Calculated properties

[TM] Sn₃In₅ (P4/mmm): formation energy = -0.04 eV per atom
[HSE06+D3(BJ)] Bi4Ge3O12 (I4/mmm), +4.5% uniaxial strain along [110], other dimensions held: calculated Eg^dir = 3.140 eV, median energy of optical excitations = 7.948 eV [experiment: unstrained Bi4Ge3O12 (eulytite, I-43d): band gap 4.1 eV (298 K, approximate value)]
[MACE-MPA-0 (machine-learned potential)] In₃Pd₄ (I4/mmm): Hill-averaged shear modulus GH = 17.78 GPa, VRH-averaged elastic modulus E = 50.01 GPa, C11 = 96.70 GPa, C12 = 94.62 GPa, C13 = 71.45 GPa, C33 = 135.3 GPa
[MACE-MPA-0 (machine-learned potential)] V₄C₂SnGe (P-6m2): Hill-averaged shear modulus GH = 83.76 GPa, VRH-averaged elastic modulus E = 214.2 GPa, C11 = 299.9 GPa, C12 = 111.4 GPa, C13 = 100.2 GPa, C33 = 237.7 GPa
[DFT-PBEsol] Ag2Fe3Ge (R-3m) (remark: not the ground state): calculated band gap = 0.00 eV
[PET-OMAD-S (machine-learned potential)] Cs4HgP2 (R-3m) (remark: without LO-TO splitting): top zone-centre optical mode = 322 1/cm
[DFT (r2SCAN)] Rb3TaSeTe3 (R3m): calculated band gap = 1.77 eV
[DFT (r2SCAN)] Mg2CoAl (P63/mmc): D_calc = 3.394 g/cm³, average nearest-neighbor distance = 2.617 angstrom, lattice parameter a = 4.210 angstrom, lattice parameter c = 8.577 angstrom, average nearest-neighbor distance at the 11-coordinate Co site = 2.722 angstrom
[hybrid DFT (HSE06)] Ta3Mo2CN4 (P3m1): formation energy = -0.81 eV per atom
[PET-OMat-S (machine-learned potential)] AlGa₄BN₆ (P3m1): mean atomic volume = 10.6 Å³ per atom
[rSCAN] MoTi₃Si₄ (Pmmm): electronic density of states near the Fermi level (within about 0.2 eV) = 0.558 states/eV per atom
[WC] CaCoPtSi2 (I-4m2): electronic density of states near the Fermi level (within about 0.2 eV) = 0.504 states/eV per atom, spin polarization near the Fermi level = 13.67 %, largest single-site spin moment (m_max) = 0.554 μB